rhombohedral Ni3CoSi4 in R3, no. 146 was studied in PBEsol, where its enthalpy of formation equals -0.6 eV per atom.

Within PBEsol, hexagonal InBaBO3F2 in P-62c, no. 190 is found to have an enthalpy of formation of -2.7 eV per atom.